DFT results

orthorhombic In1 La1 Sn1 Zn1 (space group Pmmm); PET-OMAD-S (machine-learned potential); formation energy per atom: -0.46 eV atom⁻¹